First-principles data

At the PBE level, rock-salt LaSb (Fm-3m) (remark: doubtful) shows a DOS near E_F (about ±0.2 eV) of 0.135 states/eV per atom.
At the MACE-MPA-0 (machine-learned potential) level, the (10-10) surface of NiAs-type CrTe (slab thickness = 10.5 Å) shows a surface energy γ of 0.5 J/m^2.
According to LDA, ordered Sn₀.₁₂₅Ge₀.₈₇₅S₀.₁₂₅Se₀.₆₂₅Te₀.₂₅ (Pm) (remark: doubtful: it includes the strain energy of another functional's geometry) has an energy relative to the composition-weighted average of Ge₈SSe₅Te₂ and Sn₈SSe₅Te₂ in their Pm forms of 1.595 meV/atom.
According to PET-OMat-S (machine-learned potential), ordered Na₀.₂₅Li₀.₇₅Ge₂N₃ (Cm) has a V/N of 12 A^3/atom.
According to r2SCAN+D3(BJ), a P dopant on a Se site (site 4 of 7) in ordered SnS₀.₂₅Se₁.₇₅ (Pm) (1/14 substitution) has a lattice constant a of 6.624 Å, a b of 3.832 Å, a c-axis lattice parameter of 11.89 Å, an average of the 3 shortest interatomic distances from the doping site of 2.589 Å and a change in cell volume per atom of -2.864 %.
According to r²SCAN, a neutral C vacancy (next to 2 Nb and 2 Si) in NbSi2C3 (I-4m2) (30-atom cell) has a mean radial displacement of the defect's first coordination shell (positive outward) of -0.127 Å and a largest displacement of a host atom of 0.244 Å.
At the LDA level, the (110) surface of rock-salt CaSe (Fm-3m) (12.5 Å film) shows an ionization energy of 4.5 eV.
According to r2SCAN+SOC, Li₂AuP (P6₃/mmc) has a V/N of 15 A^3/atom.
At the r2SCAN+D3(BJ) level, a neutral O interstitial in HfZrH4 (Imma) (24-atom cell) shows a DOS near E_F (about ±0.4 eV) of 0.225 states/eV per atom.
At the PBEsol level, the (001) surface of galena (PbS) (slab thickness = 17.5 Å) shows an electron affinity (EA) of 3.5 eV. In the lab, PbS (Fm-3m) shows an electron affinity of 4.6 eV (300 K).
According to LDA, the (100) surface of GaAl₂P₃ (I-4m2) (slab thickness = 3.9 Å) has an electron affinity (EA) of 3.8 eV.
According to PBEsol, neutral Al on the Y site in YAl₂Ge₂ (P-3m1) (supercell size: 30 atoms) has a mean radial displacement of the defect's first coordination shell (positive outward) of -0.140 Å and a largest displacement of a host atom of 0.142 Å.
According to r²SCAN, a Co dopant on a Ge site in 2H-GeC (1/24 substitution) has a net μ_spin per cell of 1 μB and a maximum local spin moment of 0.791 μB.
According to PBE, the (100) surface of MgZnO2 (Ama2) (11.5 Å film) has an electron affinity (EA) of 3.8 eV.
According to PBE+U, Hg substituting for In in delafossite CuInO2 (R-3m) (1 in 7) has a net μ_spin per cell of 0.997 μB and a maximum local spin moment of 0.160 μB.
At the MACE-MPA-0 (machine-learned potential) level, HfZrTiGeO₈ (P222) shows a maximum zone-centre phonon frequency ω_max of the modelled cell of 728.6 cm-1.